{"compound": "NiSi", "space_group": "Pmmn, #59", "method": "PBEsol", "DOS within ~0.2 eV of EF [states/eV per atom]": 0.290, "average Fermi velocity [10⁵ m/s]": 5.742}